YCo9Si2 [I41/amd], Ni substituting for Co (12-fold site), 1 in 18
functional: DFT-PBEsol
energy of substitution: -0.25 eV

GaAlO3 [Cm], Pb substituting for Ga (site 2 of 3), 1 in 9
functional: DFT-PBEsol
energy of substitution: 3.40 eV

TiV₅Pd₂ [P-4m2], point defect Ta_{Ti}, 1 of 4 replaced
functional: DFT-HSE06
energy of substitution: 0.47 eV

RhPd₃Te₆ [R3], point defect Cl_{Te} (site 2 of 2), 1 of 18 replaced
functional: PET-OMat-S (machine-learned potential)
energy of substitution: -0.24 eV

Pt7Cu [Fm-3m], Bi substituting for Cu, 1 in 4
functional: r2SCAN+rVV10+SOC
remark: doubtful: it includes the strain energy of another functional's geometry
energy of substitution: 0.79 eV

Mg₂SnSiAs₄ [I-4], point defect Ca_{Mg} (site 2 of 2), 1 of 10 replaced
functional: r2SCAN+D3(BJ)-ATM
energy of substitution: -0.56 eV

KNa₂Cu₃P₂ [R-3m], point defect Pd_{Cu}, 1 of 12 replaced
functional: r2SCAN+rVV10
energy of substitution: -0.10 eV

Pt₄SSe₆Te [P1], point defect Sb_{S}, 1 of 4 replaced
functional: rVV10
energy of substitution: 0.29 eV

MgCd7Te8 [I-42m], V substituting for Cd (site 3 of 3), 1 in 14
functional: PET-OMat-S (machine-learned potential)
energy of substitution: 1.46 eV

Pd₂InSb [P-6m2], point defect Si_{Sb}, 1 of 8 replaced
functional: DFT (LDA)
remark: doubtful: it includes the strain energy of another functional's geometry
energy of substitution: 0.29 eV

β-WP₂, point defect Fe_{W}, 1 of 12 replaced
functional: DFT-r2SCAN
energy of substitution: 1.33 eV

V₂IrCoGe₂ [Pm], point defect Nb_{V} (site 2 of 8), 1 of 16 replaced
functional: AM05
remark: doubtful: it includes the strain energy of another functional's geometry
energy of substitution: -0.13 eV

Zr₂VAl₃ [R-3m], point defect Zn_{Al}, 1 of 12 replaced
functional: DFT-HSE06
energy of substitution: 0.55 eV

Ti₂Mo₆CN₃ [C2], point defect P_{N} (next to 6 Mo), 1 of 9 replaced
functional: OFR2
remark: doubtful: it includes the strain energy of another functional's geometry
energy of substitution: 2.99 eV

TiFeP [P-62m], point defect Se_{P} (next to 3 Fe and 6 Ti), 1 of 9 replaced
functional: DFT-r2SCAN
energy of substitution: 1.58 eV

Ni₆In₂SnSb [P2], point defect Al_{In} (site 2 of 2), 1 of 6 replaced
functional: PET-OMat-S (machine-learned potential)
energy of substitution: -0.38 eV